[r²SCAN+rVV10 on rescaled rev-vdW-DF2 geometries] In replacing one Ni atom in the topmost atomic layer of the Ni-terminated (100) surface of δ-Ni2Si, c > a > b cell setting, In does not stay on the site when relaxed (remark: the same calculation in rev-vdW-DF2 missed its lab check on pure metals): seg. energy (ref. like site at depth 4.4 Å, negative favors this site) = -3.02 eV